With RPBE, we obtain for Zr at the Σ13 (431)[-111] symmetric tilt grain boundary in bcc Mo (one solute atom per 1.01 nm²) (remark: the same calculation in r2SCAN missed its lab check) an impurity segregation energy from substitutional solution in bulk molybdenum, energetically most favourable site (negative if bound) of -0.84 eV.
With r²SCAN, we obtain for hafnium at the coincidence-lattice interface of molybdenum (110) with the titanium-terminated (111) face of TiN (one impurity atom per 0.98 nm², near-coincidence match of 14:13 surface cells, in-plane rotation 0.8°, misfit accommodated by straining TiN 0.2% and -2.7%) (remark: not checked against measurements; an idealized interface, with no sites tried inside the TiN) an impurity segregation energy from substitutional solution in bulk molybdenum, energetically most favourable site (negative if bound) of 0.16 eV.
Calculations on Pt at the Mo(110)/α-quartz SiO2(0001) coincidence interface with O-terminated SiO2 (one impurity atom per 1.19 nm², near-coincidence match of 17:6 surface cells, in-plane rotation 4.7°, misfit accommodated by straining SiO2 -0.9% and -4.3%) with RPBE (remark: not checked against measurements; an idealized interface, with no sites tried inside the SiO2; the partner has distorted) yield an impurity segregation energy from substitutional solution in bulk molybdenum, energetically most favourable site (negative if bound) of -1.07 eV.
Calculations on interfacial Al in the Mo(110)/N-TaN(0001) coincidence interface (N-terminated TaN, WC structure type) (substitutional on Mo (3.1 Å from the interface plane, one solute per 1.05 nm²), 15:14 commensurate cells, misorientation 0.4°, TaN strains 1.4% and -0.7%) with r²SCAN (remark: not checked against measurements; an idealized interface, with no sites tried inside the TaN) yield an energy of the segregated solute minus that of the solute on a substitutional site in bulk Mo of -0.11 eV.